Simulation summary

monoclinic ZnSeO3·H2O [P2_1/c, monoclinic]; r²SCAN+rVV10; electrons per atom (filled shells, O 2p): 5.0; band centre from the valence band top (filled shells, O 2p): -3.18 eV
tetragonal Ti4Rh15Sn [P4/mmm, tetragonal]; DFT-r2SCAN; electrons per atom (filled shells, Ti 3d): 2.7; band centre from the Fermi level (filled shells, Ti 3d): -2.38 eV; electrons per atom (filled shells, Rh 4d): 8.2; band centre from the Fermi level (filled shells, Rh 4d): -2.78 eV; electrons per atom (filled shells, Sn 5s): 1.4; band centre from the Fermi level (filled shells, Sn 5s): -8.04 eV
Fr4InSbCl12 [P4/mmm]; r²SCAN+rVV10; electrons per atom (filled shells, Cl 3p): 5.5; band centre from the valence band top (filled shells, Cl 3p): -1.63 eV
orthorhombic TbAsSe [Pnma, orthorhombic]; DFT-r2SCAN; electrons per atom (filled shells, Tb 5d): 2.0; electrons per atom (filled shells, As 4s): 1.7; band centre from the Fermi level (filled shells, As 4s): -10.80 eV; electrons per atom (filled shells, As 4p): 3.4; electrons per atom (filled shells, Se 4p): 4.6; band centre from the Fermi level (filled shells, Se 4p): -2.71 eV
trigonal NaTlSnBr6 [P-31c, trigonal]; r²SCAN+rVV10; electrons per atom (filled shells, Br 4p): 5.4; band centre from the valence band top (filled shells, Br 4p): -1.69 eV
Zr3Mn2Ga6 [Pmmn]; DFT-r2SCAN; electrons per atom (filled shells, Ga 4p): 2.3; band centre from the Fermi level (filled shells, Ga 4p): -3.26 eV
triclinic C2H20CuLi2N6O22P6 [P-1, triclinic]; r²SCAN+U+rVV10; electrons per atom (filled shells, Cu 3d): 9.1; band centre from the valence band top (filled shells, Cu 3d): -3.20 eV; electrons per atom (filled shells, C 2p): 1.8; band centre from the valence band top (filled shells, C 2p): -6.09 eV; electrons per atom (filled shells, P 3p): 1.1; band centre from the valence band top (filled shells, P 3p): -6.18 eV
monoclinic Bi2FePdO6 [P2_1/c, monoclinic]; r²SCAN+U; electrons per atom (filled shells, Bi 6s): 1.8; band centre from the valence band top (filled shells, Bi 6s): -9.03 eV; electrons per atom (filled shells, Bi 6p): 1.3; band centre from the valence band top (filled shells, Bi 6p): -4.57 eV; electrons per atom (filled shells, Fe 3d): 5.7; band centre from the valence band top (filled shells, Fe 3d): -6.44 eV